PET-MAD-S 1.6 (machine-learned potential) predicts that In2Ga3N2As3 (space group Imm2) (uniaxially strained by +1% along [100], zero transverse strain) has an energy difference ΔE with respect to the unstrained lattice of 0.935 meV per atom and a stress along the uniaxial loading direction (positive for tension) of 1.525 GPa.